First-principles data

Hf3Ru2Ni [I4/mmm], I4/mmm order with 56% unlike pairs
functional: HSE
remark: doubtful: it includes the strain energy of another functional's geometry
energy relative to the P4/mmm ordering: 2.909 meV atom⁻¹